[r2SCAN] Rb₂Li₂ZrS₄ (C2/m): absolute value of eQV_zz/h at the lithium nucleus = 0.045 MHz, highest Li NQR frequency = 0.023 MHz, zz component of the Zr electric-field-gradient tensor in its principal axis system = -5.16 ×10²¹ V/m², η of the EFG at Zr = 0.60, absolute value of eQV_zz/h at the zirconium nucleus = 22.0 MHz, highest Zr NQR frequency = 6.21 MHz
[r2SCAN] ScHfZn6 (Amm2): absolute value of eQV_zz/h at the hafnium nucleus = 1023 MHz, highest Hf NQR frequency = 218 MHz